Simulation summary

According to r2SCAN, CuFe(CO₃)₂ (R3̄, rhombohedral) has a largest atomic moment of 3.79 μB, a magnetisation of 0.62 T and a lead of parallel spins over the best other order of 11 meV per magnetic atom.
According to r2SCAN+U, FeAl₂O₄ (I4₁/amd, tetragonal) has a shear modulus of 85.9 GPa and a Young's modulus of 226 GPa. Experimentally, FeAl2O4 (hercynite, spinel, Fd-3m) has a shear modulus of 84.5 GPa (single crystal, 298 K).